Crystal; Symmetry; System; Functional; Lowest optical phonon frequency at Γ (imaginary shown as negative) [1/cm]
GaAlSe3; R3c; -; DFT-PBE; 80.51
CoFe; P6̄m2; -1% isotropic strain within the (0001) plane; MEAM (force field); 146.9
Zn₃S₂Te; I4̄m2; -3% isotropic strain within the (001) plane; DFT-PBE; 57.46
Co₂Cu; I4/mmm; -; EAM (force field); 161.1